| Compound | System | Functional | Remark | Result |
|---|---|---|---|---|
| a free-standing (111) film of 3 cation layers cut from monoclinic (P21/c) Hf0.5Zr0.5O2 | Hf and Zr in alternate planes, with 4 H2O taken up on each face per 49 Å² cell | r²SCAN on r²SCAN+rVV10 geometries | the same calculation in r2SCAN+rVV10 missed its lab check | surface energy (mean of both faces, relative to the crystal and free H2O at 0 K) -0.20 J/m2; energy change from the bare film (per H2O taken up, negative if favorable) -1.216 eV |
| isolated slab with 5 metal-atom layers built from bulk P21/c HfO2 in the (-111) orientation | adsorbate: O as peroxide, atoms added per face per cell: 1, cell area: 44 Å² | r²SCAN on r²SCAN+rVV10 geometries | not checked against measurements | surface energy (mean of both faces, relative to the crystal and free O2 at 0 K) 1.37 J/m2; energy relative to the bulk monoclinic (P21/c) phase and free O2 at 0 K 371.6 meV per cation; energy change from the bare film (per O added as a peroxide, taking up O2, negative if favorable) 0.283 eV; magnitude of the difference between its faces' vacuum levels 0.00 eV |
| polar o-phase (Pca21) ZrO2 (101) film with 8 layers of metal ions and vacuum on both sides | polar axis along c, under -3% biaxial strain, 1 OH⁻ adsorbed on the positive surface and 1 H⁺ on the negative surface per 35 Å² cell | one-shot HSE06 on r²SCAN+rVV10 orbitals and geometries | not checked against measurements | surface energy (mean of both faces, relative to the equally strained crystal and free H2O at 0 K) 1.04 J/m2; energy relative to the bulk monoclinic (P21/c) phase without strain and free H2O at 0 K 418.3 meV per cation; energy of the equally strained crystal that it was cut from relative to the bulk monoclinic (P21/c) phase without strain 134.3 meV per cation |